Calculated properties

We ran transition-state theory on PBEsol on an isolated Ir adatom on Al(111) under 1.5% biaxial tensile strain (remark: not checked against measurements; the adatom is metastable, as it's lower once it enters or rearranges the surface; it's partly embedded in the top layer; the prefactor is assumed, and may be tenfold off; only a scale, as the barrier is under 3 kT) and found that its exchange rate per path with a surface atom at 25 °C is 4.2e+12 s⁻¹, its exchange rate per path with a surface atom at 100 °C is 5.7e+12 s⁻¹, its exchange rate per path with a surface atom at 250 °C is 8.7e+12 s⁻¹ and its exchange rate per path with a surface atom at 400 °C is 1.2e+13 s⁻¹. We ran HISS on O_i near the HfO$_{2}$/SiO$_{2}$/Si$_{0.75}$Ge$_{0.25}$(001) interface (Si$_{0.75}$Ge$_{0.25}$ strained to Si) (0.9 Å into the amorphous SiO2 from interface 1, the upper (001) face of Si0.75Ge0.25 against SiO2, bonded to 2 Si at charge 0, bonded to 2 Si at charge -2, Fermi level at the VBM of Si0.75Ge0.25, against O2 molecules) (remark: one site in one model; its rebonding leaves an atom further out short of a bond; the defect moves or rebonds away from this site; not converged with the cell's size; not checked against measurements) and found that its defect formation energy in charge state -1 is -0.54 eV. We ran ωB97M-V/SMD//B3LYP-D4 with no outer waters and a literature proton hydration energy on the solution-phase equilibrium [Mn(CH$_{2}$N$_{5}$)(H$_{2}$O)$_{5}$]⁺ ⇄ [Mn(CH$_{2}$N$_{5}$)(OH)(H$_{2}$O)$_{4}$] + H⁺ (solvent: water) (ligand, in any protonation state: 5-aminotetrazolate) (remark: this method missed its lab check; the method's mean absolute error on like measurements is 4.1 log units) and found that its pK_a at 25 °C is 11.7 and its standard Gibbs energy of reaction (Δ$_{r}$G°) at 25 °C is 66.6 kJ mol⁻¹. When a Ga atom (bonded to 5 O; 3.82 Å from the defect) at interstitial H (charge +1; as a hydroxyl; nearest metals Ga at 2.3 Å, Ga at 2.5 Å, In at 2.5 Å, Ga at 2.6 Å and Ga at 3.0 Å) in amorphous In-Ga oxide (In:Ga = 1:5) is calculated with HSE06 on r2SCAN geometries (remark: such values missed their lab check; a learned potential made the glass), the ⁷¹Ga quadrupolar coupling constant C_Q is -12.3 MHz.